First-principles data

| Formula | Space group | Case | Theory | Atomization energy per atom [eV per atom] | experimental value |
|---|---|---|---|---|---|
| BaMn2Sb2 | I4/mmm | - | DFT (r2SCAN) | 3.47 | - |
| molybdenum sesquisulfide (Mo<sub>2</sub>S<sub>3</sub>) | P2<sub>1</sub>/m | - | DFT (r2SCAN) | 4.82 | - |
| C15 NbCo<sub>2</sub> | - | - | DFT (r2SCAN) | 5.36 | - |
| fluorite-type cobalt disilicide | Fm-3m | based on the r2SCAN crystal structure | RPA | 4.70 | cohesive energy 341.1 kcal/mol (latent heat of sublimation) |
| pentaniobium trisilicide (Nb<sub>5</sub>Si<sub>3</sub>) | I4/mcm | based on the r2SCAN crystal structure | RPA | 6.71 | - |
| hexagonal Laves phase LaOs<sub>2</sub> | - | - | DFT (r2SCAN) | 6.78 | - |
| CoB | Pnma | - | DFT (r2SCAN) | 5.75 | - |
| gamma′-tetrairon nitride | Pm-3m | based on the r2SCAN crystal structure | RPA | 4.40 | - |
| NaAlGe | P4/nmm | - | r2SCAN+rVV10 | 3.23 | - |
| β-Ge3N4 | P63/m | on the r2SCAN structure | diffusion Monte Carlo | 4.70 | - |
| rutile-type iron(II) fluoride | - | - | r2SCAN+rVV10 | 4.62 | cohesive energy 4.29 eV per atom (heats of formation) |
| V5Ge3 | I4/mcm | - | r2SCAN+rVV10 | 5.05 | - |
| YIG (Y<sub>3</sub>Fe<sub>5</sub>O<sub>12</sub>) | Ia-3d | - | DFT (r2SCAN) | 6.02 | - |
| calcium gallate (CaGa<sub>2</sub>O<sub>4</sub>) | Pna2<sub>1</sub> | - | r2SCAN+rVV10 | 5.31 | - |
| D03-ordered triiron aluminide | - | - | DFT (r2SCAN) | 4.54 | - |
| BaV<sub>2</sub>O<sub>5</sub>(SeO<sub>3</sub>) | Pnma | - | DFT (r2SCAN) | 5.36 | - |
| La2MgTiO6 | P21/c | - | r2SCAN+rVV10 | 6.86 | - |
| zinc-blende boron phosphide | F-43m | based on the r2SCAN crystal structure | AFQMC | 5.26 | cohesive energy 984 kJ/mol, or 5.1 eV per atom (heats of formation) |
| perovskite RbMnF3 | Pm-3m | - | DFT (r2SCAN) | 4.33 | - |
| C14 NbFe<sub>2</sub> | - | based on the r2SCAN crystal structure | RPA | 5.25 | - |
| monoclinic hafnium oxide | - | based on the r2SCAN crystal structure | RPA | 7.53 | cohesive energy 7.6959 eV per atom (monoclinic, 0 K) |
| face-centered cubic palladium | - | - | DFT (r2SCAN) | 4.09 | cohesive energy 90.4 kcal/mol |
| sodium trititanate (Na<sub>2</sub>Ti<sub>3</sub>O<sub>7</sub>) | P2<sub>1</sub>/m | - | DFT (r2SCAN) | 6.03 | - |
| tetragonal CsAuCl3 perovskite | I4/mmm | - | DFT (r2SCAN) | 2.85 | - |